- zinc blende GaAs, carbon replacing arsenic adjacent to an arsenic-site vacancy (C_{As}–V_{As}), spin magnetic moments of 1 and 0 μB in charge states -1 and -2, respectively: HISS (remark: one charge is never the lowest (negative U); the pair isn't bound at some charges; such values missed their lab check) vertical photoionization energy (electron release from charge -2) 1.17 eV, vertical emission energy if radiative (hole capture at charge -2) 0.55 eV